crystal & space group & case & method & heat of solution of Ta [eV] & heat of solution of Ta at saturation [eV] & change of volume by one atom of Ta [Å³] \\
\hline
hexagonal Co3Pd & P6_3/mmc & dilute limit of Ta doping & DFT-r2SCAN & -0.16 & 2.50 & 7.1 \\
trigonal Zr6CN & P-31c & dilute limit of Ta doping & DFT-r2SCAN & 0.34 & 0.34 & -5.3 \\
Fe3Co7 & C2/m & dilute Ta solute & DFT-r2SCAN & 0.38 & 0.79 & 6.4 \\